Calculated properties

When an F atom (bonded to Si of the surface) of adsorbed atomic F on α-cristobalite SiO2(101) with 4.9 single silanols per nm² (coverage 0.61 per nm²) is calculated with r²SCAN on r²SCAN+rVV10 geometries (remark: at best metastable, as a reacted form is lower; a bond of the surface opens), the Bader charge of F (ground state) is -0.84 e, the Bader charge of F (with the core hole, counting its charge) is 0.00 e and the adsorbate's gain of Bader electrons with the core hole (which overstates the charge transfer) is 0.16.